{"formula": "Ba2MoO3F4", "sg": "Cc, monoclinic", "xc": "r2SCAN meta-GGA", "largest longitudinal e [C/m²]": 1.67, "largest longitudinal d [pC/N]": 21.5, "largest shear d [pC/N]": 29.9, "size of hydrostatic d [pC/N]": 3.4, "largest longitudinal g [mV m/N]": 104, "largest thickness coupling k2 [%]": 12.2}
{"formula": "FeSnSbO6", "sg": "P42nm, tetragonal", "xc": "r2SCAN+U and HSE06", "largest longitudinal e [C/m²]": 0.02, "largest longitudinal d [pC/N]": 0.1, "largest shear d [pC/N]": 0.3, "size of hydrostatic d [pC/N]": 0.0, "largest longitudinal g [mV m/N]": 1.0, "largest thickness coupling k2 [%]": 0.0}
{"formula": "ZnAlBS4", "sg": "I-4, tetragonal", "xc": "r2SCAN meta-GGA", "largest longitudinal e [C/m²]": 0.15, "largest longitudinal d [pC/N]": 1.6, "largest shear d [pC/N]": 4.4, "size of hydrostatic d [pC/N]": 0.0, "largest longitudinal g [mV m/N]": 22.9, "largest thickness coupling k2 [%]": 0.2}
{"formula": "Pb2O(CO3)", "sg": "P212121", "xc": "r2SCAN meta-GGA", "largest longitudinal e [C/m²]": 0.01, "largest longitudinal d [pC/N]": 0.3, "largest shear d [pC/N]": 9.4, "size of hydrostatic d [pC/N]": 0.0, "largest longitudinal g [mV m/N]": 1.8, "largest thickness coupling k2 [%]": 0.0}
{"formula": "MgGaAlTe3Se", "sg": "P1, triclinic", "xc": "r2SCAN+rVV10 and r2SCAN", "largest longitudinal e [C/m²]": 0.15, "largest longitudinal d [pC/N]": 3.2, "largest shear d [pC/N]": 6.1, "size of hydrostatic d [pC/N]": 0.3, "largest longitudinal g [mV m/N]": 39.2, "largest thickness coupling k2 [%]": 0.4}
{"formula": "Ga3AsS3", "sg": "Cm, monoclinic", "xc": "r2SCAN meta-GGA", "largest longitudinal e [C/m²]": 0.33, "largest longitudinal d [pC/N]": 5.1, "largest shear d [pC/N]": 11.0, "size of hydrostatic d [pC/N]": 1.8, "largest longitudinal g [mV m/N]": 51.6, "largest thickness coupling k2 [%]": 1.2}
{"formula": "Ag2SnGeS4", "sg": "Pmn21", "xc": "r2SCAN meta-GGA", "largest longitudinal e [C/m²]": 0.44, "size of hydrostatic d [pC/N]": 2.4, "largest thickness coupling k2 [%]": 2.6, "largest clamped film e31f [C/m²]": 0.47, "largest harvesting figure [GPa]": 2.5}
{"formula": "K3WO(SH)S3", "sg": "Pmn21, orthorhombic", "xc": "r2SCAN+rVV10 and r2SCAN", "largest longitudinal e [C/m²]": 0.12, "largest longitudinal d [pC/N]": 3.6, "largest shear d [pC/N]": 6.9, "size of hydrostatic d [pC/N]": 3.3, "largest longitudinal g [mV m/N]": 69.6, "largest thickness coupling k2 [%]": 0.7}
{"formula": "ScInSeS", "sg": "R3m, rhombohedral", "xc": "r2SCAN meta-GGA", "largest longitudinal e [C/m²]": 3.66, "largest longitudinal d [pC/N]": 68.8, "largest shear d [pC/N]": 53.0, "size of hydrostatic d [pC/N]": 88.6, "largest longitudinal g [mV m/N]": 95.5, "largest thickness coupling k2 [%]": 37.9}
{"formula": "Cu3VTe2Se2", "sg": "Cmm2, orthorhombic", "xc": "r2SCAN meta-GGA", "largest longitudinal e [C/m²]": 0.20, "largest longitudinal d [pC/N]": 4.4, "largest shear d [pC/N]": 8.2, "size of hydrostatic d [pC/N]": 1.6, "largest longitudinal g [mV m/N]": 52.1, "largest thickness coupling k2 [%]": 0.8}
{"formula": "Ba2SiSe5", "sg": "Cm", "xc": "r2SCAN+rVV10 and r2SCAN", "largest longitudinal e [C/m²]": 0.93, "largest longitudinal d [pC/N]": 24.3, "size of hydrostatic d [pC/N]": 8.6, "largest longitudinal g [mV m/N]": 175, "largest thickness coupling k2 [%]": 10.7, "largest clamped film e31f [C/m²]": 0.75}
{"formula": "La3AgSiS7", "sg": "P63, hexagonal", "xc": "r2SCAN meta-GGA", "largest longitudinal e [C/m²]": 0.39, "largest longitudinal d [pC/N]": 7.2, "largest shear d [pC/N]": 10.7, "size of hydrostatic d [pC/N]": 2.3, "largest longitudinal g [mV m/N]": 49.7, "largest thickness coupling k2 [%]": 1.0}
{"formula": "Al17O21N3", "sg": "P1, triclinic", "xc": "r2SCAN meta-GGA", "largest longitudinal e [C/m²]": 0.18, "largest longitudinal d [pC/N]": 0.9, "largest shear d [pC/N]": 1.6, "size of hydrostatic d [pC/N]": 0.2, "largest longitudinal g [mV m/N]": 10.4, "largest thickness coupling k2 [%]": 0.1}
{"formula": "La3NiInS7", "sg": "P63", "xc": "r2SCAN and HSE06", "largest longitudinal e [C/m²]": 1.00, "largest longitudinal d [pC/N]": 20.5, "largest shear d [pC/N]": 21.7, "size of hydrostatic d [pC/N]": 5.9, "largest longitudinal g [mV m/N]": 118, "largest thickness coupling k2 [%]": 7.7}
{"formula": "CdSe", "sg": "R3m, rhombohedral", "xc": "r2SCAN+rVV10 and r2SCAN", "largest longitudinal e [C/m²]": 0.30, "largest longitudinal d [pC/N]": 7.2, "largest shear d [pC/N]": 11.6, "size of hydrostatic d [pC/N]": 0.3, "largest longitudinal g [mV m/N]": 79.0, "largest thickness coupling k2 [%]": 1.2}
{"formula": "NaSrP", "sg": "P-62m, hexagonal", "xc": "r2SCAN+rVV10 and r2SCAN", "largest longitudinal e [C/m²]": 0.13, "largest longitudinal d [pC/N]": 2.3, "largest shear d [pC/N]": 4.6, "size of hydrostatic d [pC/N]": 0.0, "largest longitudinal g [mV m/N]": 17.0, "largest thickness coupling k2 [%]": 0.2}